Calculated properties

Q: What does PBEsol on HSE06 geometries give for the rhenium interstitial in silicon-I (charge -1, spin 1, about Td symmetry, nucleus: Si with 4 Si at 2.35 to 2.36 Å, 4.49 Å from the atom with the most spin, mean of 12 alike) (remark: sensitive to the k-mesh)?
A: The local spin population from Voronoi analysis is 0.013 electrons.